Computed values

- ZrTaC₂ (space group P4/mmm): DFT-PBE (remark: doubtful: it includes the strain energy of another functional's geometry) alloy formation enthalpy from the Fm-3m parent compounds ZrC and TaC -4.543 meV/atom